Calculated properties

solid Ba(C11H21N2)2 (C11H21N2 has SMILES CC(=CC(C)=NC(C)C)[N-]C(C)C), hypothetical molecular crystal isostructural with its strontium counterpart, space group C2/c, 2 formula units per primitive cell by rev-vdW-DF2 (remark: this method missed its lab check on differences between like compounds; this functional's sublimation energies depend on the pseudopotentials) -> solid-to-gas enthalpy change at 298 K 148.4 kJ mol⁻¹
gas-phase dissociative electron attachment e⁻ + AsMe2(NHtBu) → AsMe2⁻ + NHtBu by CCSD(T)//ωB97X-D3(BJ) (remark: not checked against measurements) -> minimum energy thermochemically required for the reaction at 0 K 2.07 eV
Zn2SnO4 (P4122) doped with Ga on 3.12% of the Zn sites (7.7×10²⁰ cm⁻³), neutral dopants periodically arranged on sites of symmetry 2 with 6-fold oxygen coordination, undoped lattice constants from r2SCAN, SOC omitted by TASK on r2SCAN geometries (remark: not checked against measurements; another form is close in energy, and other methods may prefer it) -> Fermi energy measured from the bottom of the conduction band 0.890 eV
pseudomorphic Al0.25Ga0.75N/GaN(0001), Ga atom (bonded to 3 N at 1.94 Å; 2.0 Å from the defect's centre; 4.2 Å into the Al0.25Ga0.75N from the interface at the Ga face (0001) of GaN) at an N vacancy (charge +1; 3.5 Å into the Al0.25Ga0.75N from the interface at the Ga face (0001) of GaN) in a stack by HSE06 ΔSCF (remark: atoms' shifts narrowly missed their lab check; one small model of the interface; the alloy is an ordered stand-in; includes this model's interface dipole) -> Ga 2p core-level shift relative to the mean binding energy inside defect-free GaN 0.67 eV
a-In–Ga–Zn–O with cation ratio In:Ga:Zn = 1:1:2, O atom (bonded to 1 In, 1 Ga and 2 Zn; 3.01 Å from the defect) at an O vacancy with one H 4.8 Å away (charge -1; as H on metal; the missing O was bonded to 1 In and 2 Zn; the metals nearest to the vacant site are In at 1.4 Å, Zn at 2.0 Å, Zn at 2.5 Å, Zn at 3.1 Å and Zn at 3.3 Å) by r²SCAN (remark: such values missed their lab check; a learned potential made the glass; metals trap two of the electrons, and in HSE06 such forms are almost never as stable as charge +1) -> ¹⁷O NMR quadrupolar coupling parameter C_Q -2.63 MHz, quadrupole asymmetry parameter η 0.67
alpha-aluminium oxide, Ge–Cl defect pair (Ge_Al–Cl_O), charge +1, spin 1/2, about C1 symmetry, nucleus: Ge with 5 O at 1.83 to 2.21 Å and 1 Cl at 2.38 Å, part of the defect and with the most spin by HSE (remark: this charge is never the stable one) -> ⁷³Ge quadrupolar coupling constant 36.7 MHz, η 0.83, net spin within the atom's Voronoi cell 0.388 electrons, local s-channel spin population (PAW-sphere projection) 0.398 electrons, site-projected net spin of p character (PAW sphere) 0.011 electrons, integrated d spin density inside the atomic PAW sphere 0.001 electrons
Ba/Mo co-substituted Pca2₁ ZrO2 (Ba on 3.12% of cation sites, Mo on 3.12% of cation sites), σ = 0, Zr30BaMoO64 SQS (one configuration), homogeneous P reversal through P4_2/nmc by GGA-PBEsol (remark: not checked against measurements) -> ferroelectric switching energy barrier 27.3 meV per formula unit, ΔE between final and initial polarization states, E_final − E_initial, with dopants kept on their original sites -12.1 meV per formula unit, Psp (half the switching charge along c) 52.2 μC/cm²
Ge(100)-p(2×2) (clean, buckled dimers), Si atom (in Cl5Si2; bonded to 2 Cl and Si, and to Ge of the surface) of reacted Si2Cl6 (split into Cl5Si2 (on Ge) and Cl (on Ge)), θ = 0.78 nm⁻² by r2SCAN+rVV10 (remark: other products may be lower) -> Si-Cl bond length (min) 2.05 Å, longest Si–Cl bond length 2.07 Å, silicon–silicon bond length 2.35 Å, Si–Ge(surf) bond length 2.36 Å, z coordinate relative to the highest non-hydrogen atom of the slab without adsorbate 1.7 Å
reaction AlH(CH3)2* → Al(CH3)2* + H* on Al/Sc-terminated Al3Sc(111) precovered with 2.5 (MeCp) per nm², slab cell with a surface area of 2.03 nm² by harmonic transition-state theory on rev-vdW-DF2 (remark: this method missed its lab check on clean surfaces' barriers; the surface itself rearranges; the layer rearranges into a higher form than its reference, and a lower one may exist; may include a further rebuilding of the surface) -> log10 kf(200 °C) in s⁻¹ 10.3, log10 kf(300 °C) in s⁻¹ 10.7, log10 kf(400 °C) in s⁻¹ 11.0, log₁₀(k_−1/s⁻¹), reverse step, per site with θ = 1 for each reacting adsorbate, T = 300 °C 9.6, log10 γ (reaction probability per gas-phase collision with the surface, no blocking by the layer, 300 °C) 0.0
β-Si3N4(0001) with 6.0 NH2 and 6.0 NH per nm², band of the symmetric N-H stretch of weakly hydrogen-bonded NH2 bonded to Si (one mode per cell) at the reacting site after the step N-H* + Si(nPr)(OMe)3 → N-Si(nPr)(OMe)2* + MeOH, 1.5 nm² cell by r2SCAN+rVV10 (remark: not checked against measurements; the product may have lower forms) -> integrated IR absorption intensity per cell, polarised along the surface normal 4.7 km/mol
amorphous-phase ZnSnO3, reaction Zn-O + H2O → Zn-OH + H-O of one molecule with one Zn-O bond, one typical site with d(Zn–O) = 1.99 Å, CN(attacked Zn) = 4 O, CN(leaving O) = 4 Zn, ∠Zn–O–Zn = 90°, 109° and 113° to this bond by r2SCAN+rVV10 (remark: this method missed its lab check on reaction energies; a learned potential made the glass; other bonds change too; the search is unsure in glasses with a metal; the energy may include a settling of the glass; the search may have missed a lower form) -> free energy change of the reaction at 25 °C with every gaseous species at 1 bar 1.81 eV, free energy change of the reaction at 400 °C with every gaseous species at 1 bar 2.43 eV, free energy change of the reaction at 900 °C with every gaseous species at 1 bar 3.22 eV
α-cristobalite SiO2(101) slab with single (Q3) silanols at a coverage of 4.9 nm⁻², Cl atom (bonded to W; one of 2 alike) of intact adsorbed WO2Cl2, θ = 0.61 nm⁻² by PBEsol ΔSCF on r2SCAN+rVV10 geometries (remark: its lab check passed, but had no case like this) -> EB(Cl 2p3/2) (adsorbate-free surface E_vac = 0, calibrated to one experimental line) 205.66 eV
amorphous oxide of In and Zn in the atomic ratio 1:2, In atom (with a share of the trapped electrons; neighbours O at 2.16, 2.20, 2.21 and 2.39 Å; nearest metal Zn at 2.83 Å; 1.82 Å from the defect) at an O vacancy with one H 2.4 Å away (charge -1; as H on metal; the missing O was bonded to 2 In and 2 Zn; the metals nearest to the vacant site are In at 1.8 Å, Zn at 2.2 Å, In at 2.4 Å, Zn at 2.4 Å and Zn at 3.5 Å) by HSE06 on r2SCAN geometries (remark: such values missed their lab check, which had only other elements; a learned potential made the glass; it may ionize in a larger cell; metals trap two of the electrons, and in HSE06 such forms are almost never as stable as charge +1) -> C_Q(¹¹⁵In) 272 MHz, quadrupole asymmetry parameter η 0.37
La/V co-substituted Pca2₁ HfO2 (La on 6.25% of cation sites, V on 6.25% of cation sites), cell and ions relaxed to zero stress, single Hf28La2V2O64 SQS cell, single-domain state, 1 along the long axis, 3 along P measured from the fluorite phase by r2SCAN+rVV10 (remark: functionals disagree widely) -> clamped-ion piezoelectric constant e33 0.58 C m⁻², ionic contribution to the piezoelectric coefficient e33 -1.91 C m⁻²
short-circuited capacitor of tetragonal P4mm PbZr0.5Ti0.5O3(001) with TiN(001) electrodes, 16 cation planes thick, ending in (Zr,Ti)O2 below and PbO above, ordered alloy, rock-salt TiN strained to fit the film, abrupt single-domain model, at the top electrode by PBEsol on r2SCAN+rVV10 geometries (remark: the same calculation in r2SCAN+rVV10 missed its lab check; the electrode is strained by up to 5.5%; sensitive to spin; a band edge may be pinned at the Fermi level; carriers spilled into the film in r2SCAN+rVV10, so barriers and fields reflect a pinned band edge, not the interface; electrons in the film probably pin an interface's barrier; includes any change in the interface's bonding) -> ΔΦB for electrons (P away from electrode − P toward electrode) -0.21 eV
reaction Al(C2H5)3* → Al(C2H5)2* + C2H5* on Al-terminated RuAl(100) precovered with 1.9 chd per nm², 1.61 nm² cell, chd: 1,3-cyclohexadiene by harmonic transition-state theory on RPBE//rev-vdW-DF2 (remark: the barrier may be too high, as the path starts above the reactants' lowest state; may be too fast, as any rise to the separated fragments isn't counted) -> log10 γ (reaction probability per gas-phase collision with the surface, no blocking by the layer, 300 °C) -14.5
oxygen vacancy with incorporated hydrogen near the interface between amorphous Al2O3 and the amorphous SiO2 beneath it, depth in a-Al2O3 = 2.6 Å, relative to interface 1 by HSE (remark: one site in one model; the passivant doesn't stay bonded at the defect; includes a wider rearrangement of the stack; its depth differs with its charge; this method missed its lab check) -> Et − Ev (+3/+1), a-Al2O3 2.75 eV
W2C (P-31m), Au on W's site, rich limits set by the pure elements or spontaneous vacancies, ignoring other compounds by r²SCAN (remark: not checked against measurements) -> solution energy of Au under W-rich conditions, relative to bulk Au 2.64 eV, solution energy of Au under C-rich conditions, relative to bulk Au 2.60 eV
reaction cyclo[CCHCHCHCHCH]* → cyclo[CCCHCHCHCH]* + H* on Ru/Si-terminated CsCl-type RuSi(110) precovered with 12.3 Si per nm², slab cell with a surface area of 0.97 nm² by r2SCAN+rVV10//rev-vdW-DF2 (remark: the same calculation in rev-vdW-DF2 missed its lab check on clean surfaces' barriers; the surface itself rearranges; the barrier may be too high, as the path starts above the reactants' lowest state) -> activation barrier relative to the adsorbed reactant 0.99 eV
a-In–Ga–Zn–O with cation ratio In:Ga:Zn = 2:1:2, O atom (bonded to 2 In, 1 Ga and 1 Zn at 1.87 to 2.38 Å), pristine structure from quench run 5 by LAK on r2SCAN geometries (remark: such values missed their lab check; a learned potential made the glass) -> ¹⁷O NMR quadrupolar coupling parameter C_Q 3.40 MHz
reactant complex of the gas-phase protolysis Cu(dmap)2 + (CH3)2NNH2 → Cu(CH3N(CH3)NH)(dmap) + Hdmap, doublet; Hdmap: 1-dimethylamino-2-propanol, dmap: 1-dimethylamino-2-propoxide by r2SCAN-D4//ωB97X-D3(BJ) (remark: not checked against measurements) -> 298 K enthalpy referenced to the isolated reactants -46.2 kJ mol⁻¹
rutile SnO2 (P42/mnm), Bi on Sn's site, charge 0, spin 1/2, about D2h symmetry, nucleus: Sn with 6 O at 2.05 to 2.08 Å, 3.25 Å from the atom with the most spin, mean of 2 alike by PBEsol on HSE06 geometries -> net spin within the atom's Voronoi cell 0.005 electrons
SiHCl3(ads) → SiHCl2(ads) + Cl(ads) on MoSi2(112) (tetragonal, Si termination, F precoverage 14.5 nm⁻²), slab cell with a surface area of 1.24 nm² by harmonic transition-state theory on rev-vdW-DF2 (remark: this method missed its lab check on clean surfaces' barriers; the surface itself rearranges; the layer rearranges into a higher form than its reference, and a lower one may exist; an adsorbed state may be short-lived; the layer has a lower arrangement that the search missed; may include a further rebuilding of the surface) -> log₁₀(k_−1/s⁻¹), reverse step, per site with θ = 1 for each reacting adsorbate, T = 300 °C -8.7
bixbyite indium sesquioxide (Ia-3), vacancy–Mo defect pair (V_In–Mo_In), In sites: CN = 6 to O, d_avg = 2.19 Å, and CN = 6 to O, d_avg = 2.19 Å, M = 0 μB (q = +2), 1 μB (q = +1), metastable at q = +1 by HISS (remark: one charge is never the lowest (negative U); the host also self-traps holes; such barriers missed their lab check, and real ones can be far lower) -> hole capture barrier Eb (classical, CCD, initial charge state q = +1) 0.38 eV, Marcus hole-capture barrier, q = +1 0.20 eV
zb-AlN:Ga,La with Ga on 8.33% and La on 8.33% of cation sites, fully relaxed, single Al40Ga4La4N48 SQS by r2SCAN+rVV10 (remark: not checked against measurements) -> energy relative to the wurtzite phase 45.0 meV per formula unit
amorphous Ga-Zn oxide (Ga:Zn = 2:1), 14 O atoms (those within 4 Å of the defect) at an O vacancy holding one H (charge -1; as H on metal; the missing O was bonded to 2 Ga and 1 Zn; nearest metals Ga at 1.6 Å, Zn at 1.8 Å, Ga at 3.1 Å, Zn at 3.4 Å and Ga at 3.5 Å) by r²SCAN (remark: not checked against measurements; a learned potential made the glass; metals trap two of the electrons; without the cell's charged background, about 0.2 eV higher per unit of positive charge) -> mean O 1s binding energy shift in the initial-state approximation, relative to the same atoms without the defect -0.09 eV
near-interface H interstitial in Si2N2O/Si(001), 1.0 Å from interface 1 into the Si, q = +1: bonded to 1 Si, q = -1: bonded to 1 Si by HSE (remark: one site in one model; its depth differs with its charge) -> M_tot (spin) for charge state -1 0.00 μ_B, d_min of the H atom (bond to Si, q = -1) 1.601 Å, Q(H) from IAO analysis, charge state -1 -0.21 e
zinc-blende silicon carbide, Sc on the Si site (Sc_Si), spin-polarized, total moment 1 μB at charge state 0 and 0 μB at charge state -1 by DD-r2SCAN (remark: from an extrapolated curve; such barriers missed their lab check, and real ones can be far lower) -> hole capture barrier Eb (classical, CCD, initial charge state q = -1) 0.07 eV
Ni(PF3)4 on Ni/Si-terminated NiSi(111) at an initial Ni adatom coverage of 7.8 × 10¹⁴ cm⁻², slab cell with a surface area of 1.54 nm² by r2SCAN+rVV10//rev-vdW-DF2 (remark: the same calculation in rev-vdW-DF2 missed its lab check on clean surfaces; an adsorbed state may be short-lived; it binds differently on the clean surface) -> E_ads − E_ads(clean surface), positive if weaker -0.41 eV
an O vacancy near the interface of orthorhombic Hf0.5Zr0.5O2(100) on amorphous Al2O3, 5.1 Å into the amorphous Al2O3 from interface 1, at a site bonded to 3 Al by HISS (remark: one site in one model; shallow levels aren't counted; a nearby site is lower; a lower state of another sort isn't counted; a lower structure may be missing) -> favored charge state at EF = EV of orthorhombic Hf0.5Zr0.5O2 2 e, stable charge q for EF at the CBM of orthorhombic Hf0.5Zr0.5O2 0.00 e
clean (100)-oriented tungsten surface, one impact of a neutral 25 eV He atom, perpendicular impact on a slab at 0 K, lateral offsets of 0.55 Å from an uppermost W and 1.49 Å from W lying 1.5 Å below the top, depth positive below the highest host atom by r2SCAN molecular dynamics (remark: one trajectory, not a mean) -> slab kinetic energy at 0.4 fs 0.00 eV, slab kinetic energy at 2.2 fs 0.00 eV, slab kinetic energy at 4.1 fs 0.00 eV, slab kinetic energy at 6 fs 0.00 eV, slab kinetic energy at 8.5 fs 0.25 eV, slab kinetic energy at 11.1 fs 1.18 eV
gaseous NbCl5(PMe3), name: pentachloro(trimethylphosphine)niobium by ωB97M-V without VV10//ωB97X-D3(BJ) (remark: not checked against measurements) -> isotropic static electronic polarizability 27.5 Å³